{"formula": "Mn2MgCa2P2O2", "sg": "I4/mmm", "xc": "r²SCAN", "energy of formation [eV per atom]": -1.89}